First-principles data

single F-for-O substitution in amorphous-phase InGaZnO4, O site originally coordinated by Ga (1.89 Å), Zn (2.02 Å) and In (2.18 Å) by DFT-HSE06 (remark: a learned potential made the glass; not checked against measurements; one site in one model) → ΔE_rxn of O vacancy filling (½F2 reference, charge 0 → +1, E_F = E_C, negative when favored) -5.12 eV, ΔE_rxn of O vacancy filling (½F2 reference, charge +2 → +1, E_F = E_C, negative when favored) -4.92 eV